Ga2 Ge1 Mg1 N4 (space group Pmn21), temperature: 300 by Boltzmann equation in r2SCAN -> isotropic average of the lattice thermal conductivity tensor at room temperature (Boltzmann transport, r2SCAN meta-GGA) 92.95 W/m·K, lattice thermal conductivity along the least conductive direction at room temperature (r2SCAN) 88.1 W/m·K, r2SCAN Boltzmann-transport lattice thermal conductivity anisotropy (highest/lowest direction) at room temperature 1.12, ⟨Γ/ω⟩ (phonon BTE, r2SCAN, 300 K) 0.43 %, proportion of κ_L due to wave-like phonon tunnelling at room temperature (Boltzmann equation, r2SCAN) 0.18 %
ZnGeN2 (space group P-4m2), temperature: 300, grain: 20 by Boltzmann equation in r2SCAN -> isotropic average of the lattice thermal conductivity tensor at room temperature (Boltzmann transport, r2SCAN meta-GGA) 73.29 W/m·K, smallest principal value of the lattice thermal conductivity tensor at room temperature from the Boltzmann transport equation with r²SCAN 63.48 W/m·K, r2SCAN Boltzmann-transport lattice thermal conductivity anisotropy (highest/lowest direction) at room temperature 1.23, ⟨Γ/ω⟩ (phonon BTE, r2SCAN, 300 K) 0.42 %, proportion of κ_L due to wave-like phonon tunnelling at room temperature (Boltzmann equation, r2SCAN) 0.31 %, isotropically averaged lattice contribution to the thermal conductivity for a crystallite size of 20 nm at room temperature (DFT, r2SCAN) 12.4 W/m·K
zinc-blende AlN, temperature: 300, grain: 20 by Boltzmann equation in r2SCAN -> isotropic average of the lattice thermal conductivity tensor at room temperature (Boltzmann transport, r2SCAN meta-GGA) 312.65 W/m·K, smallest principal value of the lattice thermal conductivity tensor at room temperature from the Boltzmann transport equation with r²SCAN 312.65 W/m·K, r2SCAN Boltzmann-transport lattice thermal conductivity anisotropy (highest/lowest direction) at room temperature 1.00, ⟨Γ/ω⟩ (phonon BTE, r2SCAN, 300 K) 0.20 %, proportion of κ_L due to wave-like phonon tunnelling at room temperature (Boltzmann equation, r2SCAN) 1.00 %, isotropically averaged lattice contribution to the thermal conductivity for a crystallite size of 20 nm at room temperature (DFT, r2SCAN) 41.3 W/m·K [experiment: AlN (P63mc): thermal conductivity = 2.5 W/(cm K) (single crystal, 300 K, grown by sublimation)]
zircon-type ZrSiO4, temperature: 300 by Boltzmann equation in r2SCAN -> isotropic average of the lattice thermal conductivity tensor at room temperature (Boltzmann transport, r2SCAN meta-GGA) 21.52 W/m·K, lattice thermal conductivity along the least conductive direction at room temperature (r2SCAN) 20.2 W/m·K, r2SCAN Boltzmann-transport lattice thermal conductivity anisotropy (highest/lowest direction) at room temperature 1.19, ⟨Γ/ω⟩ (phonon BTE, r2SCAN, 300 K) 0.89 %, proportion of κ_L due to wave-like phonon tunnelling at room temperature (Boltzmann equation, r2SCAN) 1.67 % [experiment: thermal conductivity = 5.02 W/(m K) (zircon, ceramic, 298 K)]
Ag1 In1 Te4 Zn2 (space group I-42m), temperature: 300 by Boltzmann equation in r2SCAN+rVV10 -> isotropic average of the lattice thermal conductivity tensor at room temperature (Boltzmann transport, r2SCAN meta-GGA) 3.67 W/m·K, smallest principal value of the lattice thermal conductivity tensor at room temperature from the Boltzmann transport equation with r²SCAN 3.29 W/m·K, r2SCAN Boltzmann-transport lattice thermal conductivity anisotropy (highest/lowest direction) at room temperature 1.17, ⟨Γ/ω⟩ (phonon BTE, r2SCAN, 300 K) 1.79 %, proportion of κ_L due to wave-like phonon tunnelling at room temperature (Boltzmann equation, r2SCAN) 2.42 %
Ga1 O4 Sb1 (space group Cmmm), temperature: 300 by Boltzmann equation in r2SCAN -> isotropic average of the lattice thermal conductivity tensor at room temperature (Boltzmann transport, r2SCAN meta-GGA) 33.10 W/m·K, smallest principal value of the lattice thermal conductivity tensor at room temperature from the Boltzmann transport equation with r²SCAN 18.87 W/m·K, r2SCAN Boltzmann-transport lattice thermal conductivity anisotropy (highest/lowest direction) at room temperature 2.36, ⟨Γ/ω⟩ (phonon BTE, r2SCAN, 300 K) 0.92 %, proportion of κ_L due to wave-like phonon tunnelling at room temperature (Boltzmann equation, r2SCAN) 0.72 %
Ag1 Al1 Hg2 Te4 (space group I-42m), temperature: 300 by Boltzmann equation in r2SCAN+rVV10 -> isotropic average of the lattice thermal conductivity tensor at room temperature (Boltzmann transport, r2SCAN meta-GGA) 0.56 W/m·K, smallest principal value of the lattice thermal conductivity tensor at room temperature from the Boltzmann transport equation with r²SCAN 0.43 W/m·K, r2SCAN Boltzmann-transport lattice thermal conductivity anisotropy (highest/lowest direction) at room temperature 1.46, ⟨Γ/ω⟩ (phonon BTE, r2SCAN, 300 K) 7.41 %, proportion of κ_L due to wave-like phonon tunnelling at room temperature (Boltzmann equation, r2SCAN) 17.14 %
Cu1 Hf1 Rb1 S3 (space group Cmcm), temperature: 300 by Boltzmann equation in r2SCAN -> isotropic average of the lattice thermal conductivity tensor at room temperature (Boltzmann transport, r2SCAN meta-GGA) 2.77 W/m·K, smallest principal value of the lattice thermal conductivity tensor at room temperature from the Boltzmann transport equation with r²SCAN 0.86 W/m·K, r2SCAN Boltzmann-transport lattice thermal conductivity anisotropy (highest/lowest direction) at room temperature 4.88, ⟨Γ/ω⟩ (phonon BTE, r2SCAN, 300 K) 2.40 %, proportion of κ_L due to wave-like phonon tunnelling at room temperature (Boltzmann equation, r2SCAN) 6.00 %
Rb3 Re4 Se10 Tl1 (space group R3), temperature: 300 by Boltzmann equation in r2SCAN+rVV10 -> isotropic average of the lattice thermal conductivity tensor at room temperature (Boltzmann transport, r2SCAN meta-GGA) 0.32 W/m·K, smallest principal value of the lattice thermal conductivity tensor at room temperature from the Boltzmann transport equation with r²SCAN 0.32 W/m·K, r2SCAN Boltzmann-transport lattice thermal conductivity anisotropy (highest/lowest direction) at room temperature 1.02, mean relative phonon linewidth at room temperature (dispersion-corrected r2SCAN) 3.6 %, off-diagonal share of the phonon thermal conductivity at room temperature (r2SCAN including dispersion interactions) 50 %
Mg3AsP (space group P3m1), temperature: 300 by Boltzmann equation in r2SCAN+rVV10 -> isotropic average of the lattice thermal conductivity tensor at room temperature (Boltzmann transport, r2SCAN meta-GGA) 2.05 W/m·K, smallest principal value of the lattice thermal conductivity tensor at room temperature from the Boltzmann transport equation with r²SCAN 2.02 W/m·K, r2SCAN Boltzmann-transport lattice thermal conductivity anisotropy (highest/lowest direction) at room temperature 1.04, ⟨Γ/ω⟩ (phonon BTE, r2SCAN, 300 K) 4.33 %, proportion of κ_L due to wave-like phonon tunnelling at room temperature (Boltzmann equation, r2SCAN) 11.27 %
Be1 Te2 Zn1 (space group P-4m2), temperature: 300 by Boltzmann equation in r2SCAN -> isotropic average of the lattice thermal conductivity tensor at room temperature (Boltzmann transport, r2SCAN meta-GGA) 20.10 W/m·K, smallest principal value of the lattice thermal conductivity tensor at room temperature from the Boltzmann transport equation with r²SCAN 17.70 W/m·K, r2SCAN Boltzmann-transport lattice thermal conductivity anisotropy (highest/lowest direction) at room temperature 1.20, ⟨Γ/ω⟩ (phonon BTE, r2SCAN, 300 K) 0.52 %, proportion of κ_L due to wave-like phonon tunnelling at room temperature (Boltzmann equation, r2SCAN) 0.20 %
spinel MgCo2O4, temperature: 300, grain: 1000 by Boltzmann equation in r2SCAN -> isotropic average of the lattice thermal conductivity tensor at room temperature (Boltzmann transport, r2SCAN meta-GGA) 64.24 W/m·K, smallest principal value of the lattice thermal conductivity tensor at room temperature from the Boltzmann transport equation with r²SCAN 64.24 W/m·K, r2SCAN Boltzmann-transport lattice thermal conductivity anisotropy (highest/lowest direction) at room temperature 1.00, ⟨Γ/ω⟩ (phonon BTE, r2SCAN, 300 K) 0.39 %, proportion of κ_L due to wave-like phonon tunnelling at room temperature (Boltzmann equation, r2SCAN) 1.68 %, average lattice thermal conductivity at room temperature for a grain size of 1000 nm (BTE, r2SCAN) 47.73 W/m·K
As1 Cd1 P1 (space group I212121), temperature: 300 by Boltzmann equation in r2SCAN -> isotropic average of the lattice thermal conductivity tensor at room temperature (Boltzmann transport, r2SCAN meta-GGA) 4.21 W/m·K, smallest principal value of the lattice thermal conductivity tensor at room temperature from the Boltzmann transport equation with r²SCAN 3.15 W/m·K, r2SCAN Boltzmann-transport lattice thermal conductivity anisotropy (highest/lowest direction) at room temperature 1.76, ⟨Γ/ω⟩ (phonon BTE, r2SCAN, 300 K) 1.60 %, proportion of κ_L due to wave-like phonon tunnelling at room temperature (Boltzmann equation, r2SCAN) 2.00 %
Cd2 Mg4 S5 Se1 (space group P3m1), temperature: 300 by Boltzmann equation in r2SCAN -> isotropic average of the lattice thermal conductivity tensor at room temperature (Boltzmann transport, r2SCAN meta-GGA) 8.99 W/m·K, lattice thermal conductivity along the least conductive direction at room temperature (r2SCAN) 3.01 W/m·K, κ_L,max/κ_L,min (r2SCAN, 300 K) 4, mean phonon Γ/ω (r2SCAN, 300 K) 1.2 %, proportion of κ_L due to wave-like phonon tunnelling at room temperature (Boltzmann equation, r2SCAN) 1.65 %
zinc-blende GeC, temperature: 300, grain: 20 by Boltzmann equation in r2SCAN -> isotropic average of the lattice thermal conductivity tensor at room temperature (Boltzmann transport, r2SCAN meta-GGA) 286.72 W/m·K, smallest principal value of the lattice thermal conductivity tensor at room temperature from the Boltzmann transport equation with r²SCAN 286.72 W/m·K, r2SCAN Boltzmann-transport lattice thermal conductivity anisotropy (highest/lowest direction) at room temperature 1.00, ⟨Γ/ω⟩ (phonon BTE, r2SCAN, 300 K) 0.10 %, proportion of κ_L due to wave-like phonon tunnelling at room temperature (Boltzmann equation, r2SCAN) 1.00 %, isotropically averaged lattice contribution to the thermal conductivity for a crystallite size of 20 nm at room temperature (DFT, r2SCAN) 23.7 W/m·K
Ag1 Au3 O6 (space group P1), temperature: 300 by Boltzmann equation in r2SCAN -> isotropic average of the lattice thermal conductivity tensor at room temperature (Boltzmann transport, r2SCAN meta-GGA) 29.88 W/m·K, smallest principal value of the lattice thermal conductivity tensor at room temperature from the Boltzmann transport equation with r²SCAN 14.66 W/m·K, r2SCAN Boltzmann-transport lattice thermal conductivity anisotropy (highest/lowest direction) at room temperature 2.80, ⟨Γ/ω⟩ (phonon BTE, r2SCAN, 300 K) 0.59 %, proportion of κ_L due to wave-like phonon tunnelling at room temperature (Boltzmann equation, r2SCAN) 0.22 %
CsAlSb4 (space group Pnma), temperature: 300 by Boltzmann equation in r2SCAN+rVV10 -> isotropic average of the lattice thermal conductivity tensor at room temperature (Boltzmann transport, r2SCAN meta-GGA) 1.59 W/m·K, smallest principal value of the lattice thermal conductivity tensor at room temperature from the Boltzmann transport equation with r²SCAN 0.74 W/m·K, r2SCAN Boltzmann-transport lattice thermal conductivity anisotropy (highest/lowest direction) at room temperature 4.39, ⟨Γ/ω⟩ (phonon BTE, r2SCAN, 300 K) 0.97 %, proportion of κ_L due to wave-like phonon tunnelling at room temperature (Boltzmann equation, r2SCAN) 4.61 %
Au3 Cu1 Si2 Te8 Zn2 (space group P-4), temperature: 300 by Boltzmann equation in r2SCAN -> isotropic average of the lattice thermal conductivity tensor at room temperature (Boltzmann transport, r2SCAN meta-GGA) 0.34 W/m·K, ⟨Γ/ω⟩ (phonon BTE, r2SCAN, 300 K) 7.65 %
Co1 S4 Zn3 (space group I-42m), temperature: 300 by Boltzmann equation in r2SCAN (remark: without scattering by spins) -> isotropic average of the lattice thermal conductivity tensor at room temperature (Boltzmann transport, r2SCAN meta-GGA) 35.82 W/m·K, lattice thermal conductivity along the least conductive direction at room temperature (r2SCAN) 35.0 W/m·K, r2SCAN Boltzmann-transport lattice thermal conductivity anisotropy (highest/lowest direction) at room temperature 1.04
LaOSe (space group I41/acd), temperature: 300 by Boltzmann equation in r2SCAN -> isotropic average of the lattice thermal conductivity tensor at room temperature (Boltzmann transport, r2SCAN meta-GGA) 2.55 W/m·K, smallest principal value of the lattice thermal conductivity tensor at room temperature from the Boltzmann transport equation with r²SCAN 1.53 W/m·K, r2SCAN Boltzmann-transport lattice thermal conductivity anisotropy (highest/lowest direction) at room temperature 2.00, ⟨Γ/ω⟩ (phonon BTE, r2SCAN, 300 K) 3.32 %, proportion of κ_L due to wave-like phonon tunnelling at room temperature (Boltzmann equation, r2SCAN) 13.32 %
Ag2 O2 Pd1 (space group Immm), temperature: 300 by Boltzmann equation in r2SCAN+rVV10 -> isotropic average of the lattice thermal conductivity tensor at room temperature (Boltzmann transport, r2SCAN meta-GGA) 4.70 W/m·K, smallest principal value of the lattice thermal conductivity tensor at room temperature from the Boltzmann transport equation with r²SCAN 0.88 W/m·K, r2SCAN Boltzmann-transport lattice thermal conductivity anisotropy (highest/lowest direction) at room temperature 10.03, ⟨Γ/ω⟩ (phonon BTE, r2SCAN, 300 K) 5.71 %, proportion of κ_L due to wave-like phonon tunnelling at room temperature (Boltzmann equation, r2SCAN) 5.12 %
Ca1 Co1 N1 (space group P42/mmc), temperature: 300 by Boltzmann equation in r2SCAN (remark: without scattering by spins) -> isotropic average of the lattice thermal conductivity tensor at room temperature (Boltzmann transport, r2SCAN meta-GGA) 21.95 W/m·K, lattice thermal conductivity along the least conductive direction at room temperature (r2SCAN) 7.50 W/m·K, κ_L,max/κ_L,min (r2SCAN, 300 K) 3.9
Ca1 Co2 Ru1 Sb4 Ta1 Ti1 V1 (space group R3m), temperature: 300 by Boltzmann equation in r2SCAN -> isotropic average of the lattice thermal conductivity tensor at room temperature (Boltzmann transport, r2SCAN meta-GGA) 6.91 W/m·K, lattice thermal conductivity along the least conductive direction at room temperature (r2SCAN) 3.28 W/m·K, κ_L,max/κ_L,min (r2SCAN, 300 K) 2.7, mean phonon Γ/ω (r2SCAN, 300 K) 0.6 %, proportion of κ_L due to wave-like phonon tunnelling at room temperature (Boltzmann equation, r2SCAN) 2.26 %
Lu3 O14 Sc1 Si4 (space group P2), temperature: 300 by Boltzmann equation in r2SCAN -> isotropic average of the lattice thermal conductivity tensor at room temperature (Boltzmann transport, r2SCAN meta-GGA) 6.47 W/m·K, lattice thermal conductivity along the least conductive direction at room temperature (r2SCAN) 4.90 W/m·K, r2SCAN Boltzmann-transport lattice thermal conductivity anisotropy (highest/lowest direction) at room temperature 1.53, ⟨Γ/ω⟩ (phonon BTE, r2SCAN, 300 K) 1.57 %, proportion of κ_L due to wave-like phonon tunnelling at room temperature (Boltzmann equation, r2SCAN) 5.32 %